Calculated properties

Q: What does RPBE//rev-vdW-DF2 give for SiH3SiH2SiH2 adsorbed on a Co/Si-terminated CoSi(100) slab already carrying 3.2 Me-amd per nm² (1.56 nm² cell, Me-amd: N,N'-dimethylacetamidinate) (remark: the same calculation in rev-vdW-DF2 missed its lab check on clean surfaces; the layer has a lower arrangement that the search missed)?
A: The formation energy referenced to gas-phase SiH4 and H2 is 1.15 eV.

Task: estimate the PBE0-D3(BJ)//ωB97X-D3(BJ) result for the homogeneous gas-phase protolytic reaction between Sn(CH3)4 and HBr producing Sn(CH3)3Br and CH4.
Answer: ΔH of reaction at 298 K -144.5 kJ mol⁻¹